crystal & space group & case & experimental value & functional & remark & electron affinity [eV] \\
\hline
Al5As3Sb2 & Imm2 & (010) slab, 10.4 Å thick layer & - & optPBE-vdW & - & 4.55 \\
Rb4CsF5 & C2/m & (010) slab, 4.0 Å thick layer & - & DFT-LDA & - & 0.33 \\
AlIn4P2As3 & Cm & (010) slab, 4.2 Å thick layer & - & r2SCAN meta-GGA & - & 3.53 \\
Ca3SrGe2 & Pmc21 & (110) slab, 8.5 Å thick layer & - & r2SCAN meta-GGA & - & 2.17 \\
InGa4AlSb6 & Cm & (010) surface, 13.1 Å film & - & r2SCAN+D4 & - & 3.90 \\
KAs & P212121 & (001) slab, 11.5 Å thick layer & - & r2SCAN meta-GGA & - & 0.82 \\
PbLi2O3 & - & (010)-oriented film, around 14 angstroms thick, outermost lead swapped out for chromium & - & HSE06 hybrid DFT & doubtful: this k-mesh is coarse for a metal & 4.67 \\
LaCoO3 & Pnma & (100) surface, 5.3 Å film & - & DFT (PBEsol) & - & 4.27 \\
SrOsO3 & C2/m & (001) surface, 4.1 Å film & - & DFT-LDA & - & 3.93 \\
PbSn4Se5 & C2/m & (100) surface, 18.3 Å film & - & LAK & doubtful: the cells may differ in a second way, such as a distortion that only some of them made, so their differences needn't come from the stated change & 4.17 \\
Ba3Si2As4 & C2/c & (001) slab, 6.5 Å thick layer & - & r2SCAN meta-GGA & - & 2.66 \\
MgZrNi2Bi2 & I-42d & (110) surface, 4.4 Å film & - & vdW-DF3-opt2 & - & 3.93 \\
SnBaO3 & C2/c & (001) slab, 11.0 Å thick layer & SnBaO3 (Pm-3m): electron affinity = 3.91 eV & DFT (PBEsol) & - & 2.76 \\
AlB2N3 & - & O substituting for N in a sheet, 16.7% O & - & r2SCAN meta-GGA & doubtful & 2.66 \\
TaNa2RbSe4 & I-42m & (100) slab, 7.5 Å thick layer & - & r2SCAN meta-GGA & - & 3.46 \\
ZnBeTe2 & I-42d & (110) slab, 6.2 Å thick layer & - & WC & - & 3.62 \\